Simulation summary

Task: estimate the r²SCAN+D3(BJ) result for Sn₂ZrSe₅Te (Cm).
Answer: density of states within about 0.4 eV of the Fermi energy 0.172 states/eV per atom and highest zone-center phonon frequency of the computed cell 241.3 cm-1

Task: estimate the HSE12 result for AuPd₂ (Fm3̄m).
Answer: calculated band gap Eg 0.00 eV

Task: estimate the N12 result for HfTiSi (P4/nmm) (remark: without LO-TO splitting).
Answer: highest phonon wavenumber at q = 0 (without LO–TO splitting) 357 cm-1

Task: estimate the DFT (PBEsol) result for KNaZnS₂ (C2/c).
Answer: lowest optical phonon frequency at Γ (imaginary shown as negative) 50.53 cm-1, average ε∞ 4.052 and direction-averaged n(0) 2.013

Q: What does DFT (PBEsol) give for AgLaF₄ (P4/mmm)?
A: The elastic stiffness coefficient c33 is 93.89 GPa, the elastic stiffness coefficient c44 is 11.79 GPa, the polycrystalline Poisson's ratio ν (Hill average) is 0.368, the isotropic aggregate VP is 4.262 km s⁻¹, the aggregate shear-wave velocity VS is 1.947 km s⁻¹ and the Debye temperature ΘD from the average sound velocity is 261.5 K.

Task: estimate the PBEsol+SOC result for Co₂PdNi₂ (C2/m).
Answer: magnetization M 1.01 μB per atom

Q: What does PET-OMat-S (machine-learned potential) give for PdSn (P6₃/mmc)?
A: The ΔHf is -0.51 eV/atom.

Task: estimate the DFT (PBEsol) result for InAl₂N₃ (P3̄m1) (uniaxial strain ε = +3% along [11̄00]) (remark: doubtful).
Answer: c-axis lattice thermal conductivity at 300 K 9.302 W/mK

Q: What does DFT (PBEsol) give for Zr₃AgZn₂ (P4/mmm) ((001) in-plane biaxial strain of +1.6%, no out-of-plane cell relaxation)?
A: The lowest optical phonon frequency at Γ (imaginary shown as negative) is 76.94 cm-1.

Task: estimate the HSEsol result for RbCrF₆ (R3̄) ((0001) in-plane biaxial strain of -3.6%, no out-of-plane cell relaxation).
Answer: lowest optical phonon frequency at Γ (imaginary shown as negative) -206.3 cm-1

Q: What does r²SCAN+rVV10 give for BaSrPt (I4mm)?
A: The atomic volume is 35.7 A^3/atom.

Q: What does r2SCAN meta-GGA give for Sr₂Pb (Fm3̄m)?
A: The calculated band gap Eg is 0.72 eV.

Task: estimate the DFT (PBEsol) result for BeCd₂S₃ (I4̄m2).
Answer: Hill-averaged shear modulus GH 24.59 GPa, E_VRH 66.10 GPa, elastic stiffness coefficient c11 105.8 GPa, elastic stiffness coefficient c12 37.80 GPa and elastic stiffness coefficient c13 61.78 GPa

Task: estimate the HISS result for YNbO4 (P2/c) (+2.4% uniaxial strain along [100]) (remark: without LO-TO splitting).
Answer: highest phonon wavenumber at q = 0 (without LO–TO splitting) 837 cm-1
When unstrained YNbO4 (M fergusonite (monoclinic), C2/c) is measured, the highest zone-centre phonon is 815 cm⁻¹ (powder, Raman-active modes only, Raman spectroscopy).

Task: estimate the rVV10 result for C₂H₆Zn (P2₁/c) (external pressure of 2 GPa) (remark: without LO-TO splitting).
Answer: highest phonon wavenumber at q = 0 (without LO–TO splitting) 3054 cm-1

Q: What does HSE06 hybrid DFT give for ScGaAlN₃ (Imm2) ((001) in-plane biaxial strain of -3%, no out-of-plane cell relaxation)?
A: The calculated band gap Eg is 2.74 eV.